Simulation summary

With PBEsol, we obtain for Hf-substituted wurtzite AlN (cation-site fraction 6.25%) with compensating cation vacancies (cation-site fraction 2.08%) ((0001)-oriented film at -1% biaxial strain, single Al44Hf3N48 special quasirandom structure, lowest unconstrained polarization-switching path found for 48 formula units) (remark: not checked against measurements) a polarisation switching barrier of 82.0 meV per formula unit.
Calculations on thermal (non-plasma) ALD of Mo2N on the Mo/N-terminated β-Mo2N(001) surface, MoO2Cl2 first, then (CH3)2NNH2 (doses: 10 Pa for 2 s then 100 Pa for 10 s, with 5 s purges) with a mean-field microkinetic model on r²SCAN+rVV10//rev-vdW-DF2 (worse than guessing on published processes) (remark: this model missed its lab check; the model lacks some of a nitride's states, so a lack of growth may be false; saturation is unsure, as dense layers rebuild the surface; no growth of Mo2N, with solid MoO2 favoured; that may be false, as this functional puts deposition too far uphill) yield a net Mo growth per cycle at 100 °C of 0.00 atoms/nm², a net N growth per cycle at 100 °C of 0.00 atoms/nm², a net Mo growth per cycle at 200 °C of 0.00 atoms/nm², a net N growth per cycle at 200 °C of 0.00 atoms/nm², a net Mo growth per cycle at 300 °C of 0.00 atoms/nm² and a net N growth per cycle at 300 °C of 0.017 atoms/nm².
With PBEsol on r²SCAN geometries, we obtain for the recoil ejection of O from the surface of monoclinic HfO2(001) after hydroxylation, with 7.6 bridging OH per nm² (1.06 nm² slab at 0 K, O launched along the outward normal from 2.22 Å below the top atom, 3 bonds to substrate Hf) (remark: not checked against measurements) a single-point removal energy of neutral O with no geometry optimization of 10.13 eV.
With PBEsol on r²SCAN geometries, we obtain for Sn_i in amorphous HfO2 (+1 charge state, Fermi level at the middle of the gap, averaged over supercells using the most stable site in each) (remark: not checked against measurements; a learned potential made the glass; an electronic state is unsure; the glass settled further in some cells) a solution energy with bulk tin as the reference state of 1.34 eV and an E_sol vs. isolated Sn atom of -2.23 eV.
With rev-vdW-DF2, we obtain for gaseous FePb2(hfac)6 (from the crystal with space group P-1, 1 formula unit per primitive cell, an ordered model of a disordered crystal) a net dipole moment of 0.00 D, an average lead–oxygen bond length of 2.420 Å and an average iron–oxygen bond length of 2.057 Å.
Calculations on a Hf-on-Ge substitution in α-quartz germania (charge +1, spin 1/2, about C1 symmetry, nucleus: O with 2 Ge at 1.75 Å, 2.91 Å from the atom with the most spin) with r²SCAN on HSE06 geometries yield a ¹⁷O quadrupolar coupling constant C_Q of -6.80 MHz and an atomic spin population (Voronoi partitioning) of 0.044 electrons.
Calculations on heavily Cd-doped γ-InSe (R3m), [Cd] = 5.3×10²⁰ cm⁻³ (3.12% of In sites) (bulk van der Waals crystal, ordered neutral dopants on the site next to 3 Se and 1 In in the layer's lower half along z, lattice fixed at undoped-host r2SCAN+rVV10 values, 3m site, without spin-orbit coupling) with TASK on r²SCAN+rVV10 geometries (remark: not checked against measurements; another form is close in energy, and other methods may prefer it) yield an impurity potential seen by holes 0.36 eV from E_V at a crystal momentum transfer of 0.52 Å⁻¹ (rms matrix element × V_cell) of 130 eV Å³.
With PBEsol with a finer k-mesh on r²SCAN+rVV10 geometries, we obtain for a shorted capacitor of tetragonal (P42/nmc) Hf0.5Zr0.5O2 (100) between Ir(110) electrodes (8 cation planes thick, ordered alloy, clamped to the polar phase's lattice, pseudocubic indices, fourfold axis in the plane along the polar phase's long axis, fcc Ir strained to fit the film, abrupt single-domain model) (remark: the same calculation in HSE06 missed its lab check) an electron barrier height averaged over both interfaces of 1.71 eV and a Φ_Bp (mean of top and bottom interfaces) of 2.55 eV.
Calculations on antipolar orthorhombic (Pbca) Hf0.5Zr0.5O2 doped with 12.5 cat.% Al, charge-compensated by oxygen vacancies on 3.12% of the O sites (film constrained in plane to the (001) net of the polar phase, biaxially strained by -2%, own lowest-energy orientation, alloy modeled by one Hf14Zr14Al4O62 SQS) with PBEsol (remark: not checked against measurements) yield a shortest lattice parameter of the pseudocubic cell of 4.895 Å, a b_pc (a_pc ≤ b_pc ≤ c_pc) of 5.113 Å and a long-axis lattice parameter of the pseudocubic cell of 5.180 Å.
Calculations on an O atom (bonded to 2 In and 2 Ga; 2.70 Å from the defect) at an O vacancy (charge 0; the missing O was bonded to 3 Ga; nearest metals Ga at 1.5 Å, Ga at 2.0 Å, Ga at 2.1 Å, In at 3.5 Å and Ga at 3.7 Å) in amorphous In-Ga-O with In:Ga = 1:5 with r²SCAN (remark: not checked against measurements; a learned potential made the glass; with the core hole its sign may differ) yield an initial-state ΔBE(O 1s) vs. the O mean in the defect-free film of 0.05 eV and an O 1s BE shift (initial state only, same atom, defective minus pristine) of 0.14 eV.
With B3LYP-D4/C-PCM with no outer waters, we obtain for the aqueous [Hf(HPO4)(H2PO4)(OH)3(H2O)]²⁻ ion (distorted octahedral, singlet, ligand bound by 2 phosphoryl O, protonated at phosphoryl O ×3; ligand, in any protonation state: phosphate) a length of the O–H bond to the most positive H atom of 0.971 Å, a zero-point energy (ZPE) of 334.3 kJ/mol and a CN(Hf) of 6.
Calculations on Mg on Si's site next to Ti on Si's site in 4H-SiC in P63mc (4H polytype, charge -1, spin 1/2, on the quasi-cubic site of Si and the quasi-cubic site of Si, about C1 symmetry, nucleus: Si with 4 C at 1.85 to 1.88 Å, 1.85 Å from the atom with the most spin) with PBEsol on HSE06 geometries (remark: the isotropic part lacks core polarization) yield a Si-29 contact hyperfine constant of 17.5 MHz and an anisotropic ²⁹Si hyperfine constant b (A∥ = a + 2b) of 0.37 MHz.
With harmonic transition-state theory on RPBE//rev-vdW-DF2, we obtain for the reaction Ru(acac)2(CO)2* → Ru(acac)2(CO)* + CO* on Al-terminated RuAl(100) precovered with 14.9 Al per nm² (1.61 nm² cell, acac: acetylacetonate) (remark: the program warned about an electronic state; an adsorbed state may be short-lived; the layer is metastable; may be too fast, as any rise to the separated fragments isn't counted; the reactant is unbound in this method, so this means little) a log10 of the forward rate constant in s⁻¹ at 200 °C of 4.1, a log10 of the forward rate constant in s⁻¹ at 300 °C of 5.7 and a log10 of the forward rate constant in s⁻¹ at 400 °C of 6.8.
With HSE06, we obtain for the F–Ge complex (F(O)–Ge(La)) in hexagonal lanthana in P-3m1 (charge -1, spin 1/2, on the O site with 4 La at a mean 2.39 Å, about C1 symmetry, nucleus: O with 5 La at 2.39 to 2.85 Å, 3.44 Å from the atom with the most spin) (remark: this charge is never the stable one) a spin-up minus spin-down p occupation in the atom's PAW sphere of 0.011 electrons.
Calculations on the Ca–N complex (Ca(Y)–N(O)) in bixbyite yttria (charge -1, spin 1/2, on the Y site with 6 O at a mean 2.28 Å, about C1 symmetry, nucleus: O with 3 Y at 2.23 to 2.29 Å and 1 Ca at 2.31 Å, 3.03 Å from the atom with the most spin) with HSE06 yield a spin-up minus spin-down p occupation in the atom's PAW sphere of 0.013 electrons.
Calculations on aluminum antimonide in F-43m (sheared along [-1-12] on (111), cell otherwise free to relax) with r²SCAN yield an Al-Sb bond length (most elongated bond of this type) under a shear strain of 17.5% of 2.714 Å, an Al-Sb bond length (most elongated bond of this type) under a shear strain of 21% of 2.735 Å, an Al-Sb bond length (most elongated bond of this type) under a shear strain of 24.5% of 2.763 Å, an Al-Sb bond length (most elongated bond of this type) under a shear strain of 28% of 2.795 Å and an Al-Sb bond length (most elongated bond of this type) under a shear strain of 31.5% of 2.832 Å.
Calculations on C trapped at a vacancy of Ti in Ti5Si3 in P63/mcm (the lowest of the inequivalent Ti sites, C next to 5 Ti, including the vacancy's formation, C taken from diamond, removed Ti referred to the pure element) with r²SCAN (remark: not checked against measurements; a site further from the vacancy may bind it more) yield an energy of solution ΔE_sol (ZPE not included) of 2.35 eV.
Calculations on cleavage along a (111) plane doped with W at Co sites in cobalt disilicide in Fm-3m (fluorite-type structure, 2.05 W per nm² (1 per 4 primitive surface cells), charge-neutral cell, cleaved between atomic planes 1.53 Å apart, Si-terminated on both sides) with r²SCAN yield an unrelaxed W_sep at large separation of 3.369 J/m².
With r²SCAN+rVV10, we obtain for wurtzite Ga0.67Sc0.33N(0001) sandwiched between short-circuited Hf(0001) electrodes (8-cation-layer film, minority cations ordered in zigzag chains, hcp-Hf electrodes strained to the film lattice, monodomain) (remark: not checked against measurements) a mean cation–anion relative polar displacement along the plane normal in the bulk of 0.58 Å.
With PBEsol, we obtain for the Sb_5 cluster on a 1T-PtSe2 monolayer (most stable cluster geometry obtained, surface reaction not included) (remark: the same calculation in r2SCAN+rVV10 missed its lab check; the intact adatom is only metastable) a cluster binding energy per atom vs. separated adatoms on the surface (positive = bound) of 1.73 eV and an energy cost of splitting off one atom as an isolated adatom of 1.44 eV.
Calculations on a Cd-on-Al substitution in wurtzite aluminum nitride in P63mc (charge 0, spin 1/2, about C3v symmetry, nucleus: N with 3 Al at 1.83 to 1.87 Å and 1 Cd at 2.12 Å, 3.49 Å from the atom with the most spin, mean of 3 alike) with HSE06 yield a spin-up minus spin-down p occupation in the atom's PAW sphere of 0.042 electrons.
Calculations on the N–Zn complex (N(O)–Zn(In)) in bixbyite indium(III) oxide in Ia-3 (charge +3, spin 1/2, on the In site with 6 O at a mean 2.19 Å, about C1 symmetry, nucleus: In with 6 O at 2.11 to 2.36 Å, 3.43 Å from the atom with the most spin) with HSE06 yield a ¹¹⁵In nuclear quadrupole coupling constant of 255 MHz, an EFG asymmetry parameter η of 0.26, an atomic spin population (Voronoi partitioning) of 0.005 electrons, a s-orbital spin population in the atom's PAW sphere of 0.001 electrons, a spin-up minus spin-down p occupation in the atom's PAW sphere of 0.002 electrons and a d-orbital spin population in the atom's PAW sphere of 0.002 electrons.
Calculations on gaseous Co(CF3)(CO)3 (name: tricarbonyl(trifluoromethyl)cobalt) with ωB97M-V without VV10//ωB97X-D3(BJ) (remark: not checked against measurements; a ground state's spin is unsure) yield a mean static electronic polarisability of 13.1 Å3.
Experimentally, Ni (Fm-3m) has a mean surface energy of 1.81 J/m² (solid at melting point). Calculations on nickel(701) in Fm-3m (off-cut from (100), not reconstructed) with LDA on rescaled PBEsol geometries (remark: not checked against measurements) yield an E_surf of 3.0 J/m².
With r²SCAN ΔSCF on r²SCAN+rVV10 geometries, we obtain for a surface Cu atom (bonded to 8 Cu, and to O of the adsorbate; 0.1 Å above the adsorbate-free surface's top heavy atom; one of 4 alike) beside reacted N2O (split into N2 (on Cu) and O (on Cu)) on bare Cu(100) (coverage 0.99 per nm²) (remark: other products may be lower) an E_B(Cu 2p3/2) (E_F = 0, calibrated to one experimental line) of 932.34 eV, a Cu 2p3/2 core-level shift with respect to the substrate line of -0.46 eV, an initial-state term of ΔE_B(Cu 2p3/2) relative to the substrate line of -0.52 eV and a Cu 2p3/2 core-level shift from the substrate line (final-state part only) of 0.06 eV.
Calculations on rock salt GaN with Mg on 16.7% of the cation sites and Sn on 16.7% of the cation sites (stress-free, one quasi-random Ga32Mg8Sn8N48 cell) with r²SCAN+rVV10 yield an effective coordination number around Ga of 5.8, an average first-shell bond length of Ga of 2.121 Å, an effective coordination number around Sn of 6.0, an average first-shell bond length of Sn of 2.164 Å, an effective coordination number around Mg of 5.9 and an average first-shell bond length of Mg of 2.201 Å.
Calculations on an unsupported (010) film with a thickness of 1.58 nm, made of titanium disilicide in Cmcm (11 atomic layers, Si termination top and bottom, bulk-truncated d_12(Si–Ti) = 1.99 Å) with r²SCAN yield a density of states at the Fermi level of 0.358 states/(eV atom).
Calculations on the Al–N complex (Al(Si)–N(O)) in zirconium orthosilicate in I41/amd (charge +3, spin 1/2, about C1 symmetry, nucleus: Zr with 8 O at 2.02 to 2.44 Å, 3.31 Å from the atom with the most spin) with PBEsol on HSE06 geometries (remark: the isotropic part is numerically unsure by about 3 MHz; the isotropic part lacks core polarization) yield a ⁹¹Zr isotropic hyperfine coupling constant of -15.4 MHz.
Calculations on In at the (20-21)[1-210] symmetric tilt grain boundary of hcp Ru (one solute per 0.72 nm² of GB, occupying the Ru site that is most compressed) with r²SCAN (remark: this method missed its lab check) yield a segregation energy from substitutional solution in bulk ruthenium (negative when the solute is bound) of -0.05 eV.
With RPBE on r²SCAN geometries, we obtain for a Zn-on-Mo substitution in molybdenum monocarbide in P-6m2 (remark: not checked against measurements) a solution energy of Zn relative to bulk Zn and bulk Mo of 4.10 eV.
Calculations on Co on Hf's site in HfSiO4 in I41/amd (charge 0, spin 5/2, about Cs symmetry, nucleus: Co with 6 O at 1.98 to 2.12 Å, part of the defect and with the most spin) with HSE06 (remark: transition-metal guests' couplings missed their lab check; the orbital term is left out, and may be large) yield a smallest-magnitude principal value of the ⁵⁹Co hyperfine tensor of -72.9 MHz, a principal component of A(⁵⁹Co) with intermediate magnitude of -155 MHz, a largest-magnitude principal value of the ⁵⁹Co hyperfine tensor of -199 MHz and a core spin-polarization correction to the ⁵⁹Co isotropic hyperfine parameter a_iso of -171 MHz.
Calculations on an In atom (bonded to 4 O; 3.80 Å from the defect) at interstitial H (charge -1; as a hydroxyl; nearest metals Ga at 2.3 Å, Zn at 2.5 Å, Zn at 3.0 Å, In at 3.2 Å and Zn at 3.4 Å) in a-In–Ga–Zn–O with cation ratio In:Ga:Zn = 1:3:2 with r²SCAN (remark: not checked against measurements; a learned potential made the glass; metals trap two of the electrons, and in HSE06 such forms are almost never as stable as charge +1; without the cell's charged background, about 0.2 eV higher per unit of positive charge; with the core hole its sign may differ) yield an initial-state ΔBE(In 1s) vs. the In mean in the defect-free film of 0.10 eV and an In 1s BE shift (initial state only, same atom, defective minus pristine) of 0.12 eV.